DFT results

Calculations on PtSnO4(CO2) in P21 with r²SCAN+rVV10 yield a formation energy from the elements of -1.29 eV/atom. Calculations on Ni2InGaO5 in P1 with r²SCAN+U yield a formation energy from the elements of -1.67 eV/atom. Calculations on V2SiO4 in Fddd with r²SCAN+U yield a formation energy from the elements of -2.45 eV/atom. Calculations on CsPt2Ge2 in Fmmm with r2SCAN yield a formation energy from the elements of -0.52 eV/atom. With r²SCAN+rVV10, we obtain for CuTaF8 in P2/c a formation energy from the elements of -2.74 eV/atom. With r²SCAN+rVV10, we obtain for Sr2Y2CP2 in I4/mmm a formation energy from the elements of -1.09 eV/atom. With r²SCAN+rVV10, we obtain for BaBeSiO4 in P63 a formation energy from the elements of -3.24 eV/atom. Calculations on IrTaO5 in P2/c with r²SCAN+rVV10 yield a formation energy from the elements of -1.93 eV/atom. With r²SCAN+rVV10, we obtain for AuRuF7 in C2/c a formation energy from the elements of -1.61 eV/atom. Calculations on ZnGa(CN2)N in P-421m with r²SCAN+rVV10 yield a formation energy from the elements of -0.30 eV/atom. With r2SCAN, we obtain for Cu2ZrO5 in P21/m a formation energy from the elements of -1.73 eV/atom. Calculations on Nb2V5Cu3 in P4/mmm with r2SCAN yield a formation energy from the elements of 0.05 eV/atom. Calculations on Sc3InSe4 in P4/mmm with r²SCAN+rVV10 yield a formation energy from the elements of -1.40 eV/atom. Calculations on NiSnSb2S6 in P-3m1 with r²SCAN+rVV10 yield a formation energy from the elements of -0.35 eV/atom. Calculations on Ta4SnAs5 in Cm with r²SCAN+rVV10 yield a formation energy from the elements of -0.53 eV/atom. Calculations on CaY3H6 in R-3m with r2SCAN yield a formation energy from the elements of -0.67 eV/atom.